DFT results

- cubic V3Si: HSE12s DOS within ~0.4 eV of E_F 0.974 states/eV per atom
- VW4Si10 (Fmmm, No. 69): r2SCAN DOS within ~0.4 eV of E_F 0.219 states/eV per atom